La4NiPt3Sn2 (space group Cm, No. 8), +2% (010) biaxial strain, out-of-plane dimension fixed | r²SCAN | reflectance at 589 nm: 50.16 % | refractive index at 589 nm: 2.971 | extinction coefficient at 589 nm: 2.841 | refractive index at 193 nm: 1.146 | extinction coefficient at 193 nm: 2.059
Pb3HgTe4 (space group P4/mmm) | SCAN | reflectance at 589 nm: 63.04 % | refractive index at 589 nm: 4.526 | extinction coefficient at 589 nm: 4.295 | refractive index at 193 nm: 1.331 | extinction coefficient at 193 nm: 1.200
CsLa2O4Rb (space group P-6m2, No. 187), -1% axial strain in the [1-100] direction | HSE06+BSE | reflectance at 589 nm: 11.96 % | refractive index at 589 nm: 2.057
CuGaSe4Sn (space group Imma, No. 74) | PBEsol | reflectance at 589 nm: 34.60 % | refractive index at 589 nm: 3.644 | extinction coefficient at 589 nm: 0.848 | refractive index at 193 nm: 1.587 | extinction coefficient at 193 nm: 2.214